Calculated properties

Compound & Symmetry & Method & Remark & Result \\
\hline
defect chalcopyrite ZnIn$_{2}$Te$_{4}$(100)/cubic BaZrO$_{3}$(100) & - & r2SCAN+rVV10 & - & work of separation 0.328 J/m²; shortest distance across 2.55 Å; interface dipole 1.82 eV \\
TiSi$_{2}$(010) (Cmcm)/cubic Ca$_{3}$SnO(110), coincidence cell 2 & - & r2SCAN+rVV10 & - & shortest distance across 2.77 Å; interface dipole 2.89 eV \\
Ti on amorphous HfSiO4 & - & DFT-r2SCAN & a learned potential made the glass; this method failed a lab check: effective work function on HfO₂ & effective work function 3.92 eV \\
I4/mmm Gd2BiO2(001) on I4mm BaSrTi2O6(110) [perovskite (100)] & - & r2SCAN+rVV10 with HSE06 band edges & this method failed a lab check: a barrier's change between two metals on one substrate; 4f levels left out & electron barrier -0.0132 eV; hole barrier 3.32 eV \\
4H SiC(0001)A on P63/mmc WS2(0001) & - & r2SCAN+rVV10 & - & shortest distance across 2.39 Å \\
CsCl-type TlCl(110)/cubic Si(110) & - & r2SCAN+rVV10 & - & work of separation 0.904 J/m²; shortest distance across 2.22 Å; interface dipole -1.31 eV \\
ZrS2 on HfNI & - & r2SCAN+rVV10 with HSE06 band edges & - & electron barrier from the lower sheet into the upper -1.13 eV \\
Pd$_{2}$PrSi$_{2}$ (104) surface & I4/mmm & DFT-r2SCAN & - & surface energy 1.4 J/m² \\
hexagonal MoS$_{2}$(0001)/PbFCl-type NdOCl(001) heterointerface & - & r2SCAN+rVV10 with HSE06 band edges & 4f levels left out & valence offset (film less substrate) 2.15 eV; conduction offset (film less substrate) -2.34 eV \\
WC-type MoP(10$\bar{1}$1)/tetragonal CdZnTe$_{2}$(100) [zincblende (110)] & - & r2SCAN+rVV10 & this method failed a lab check: work of separation & work of separation 1.57 J/m² \\
Fm-3m TaN(100) on Cc Ga2Se3(010) & - & r2SCAN+rVV10 & - & shortest distance across 2.59 Å; interface dipole -1.47 eV \\
orthorhombic Bi$_{2}$SiO$_{5}$(100)/kesterite Cu$_{2}$ZnSnS$_{4}$(100) & - & r2SCAN+rVV10 & - & work of separation 1.11 J/m²; shortest distance across 1.99 Å; interface dipole 0.132 eV \\
fcc Ag(111)/trigonal Mg$_{4}$Ta$_{2}$O$_{9}$(0001) & - & r2SCAN+rVV10 & this method failed a lab check: work of separation & work of separation 0.809 J/m² \\
hexagonal AuSn(0001)/cubic BaF$_{2}$(111) & - & r2SCAN+rVV10 & - & shortest distance across 2.46 Å; interface dipole 1.42 eV \\
cubic VH$_{2}$(111)/antiperovskite Sr$_{3}$BiN(110) & - & r2SCAN+rVV10 & - & shortest distance across 2.55 Å; interface dipole 2.41 eV \\
Fm-3m K2Se(110) on Fd-3m Si(110) & - & r2SCAN+rVV10 & - & work of separation 0.801 J/m²; shortest distance across 2.34 Å; interface dipole -2.87 eV \\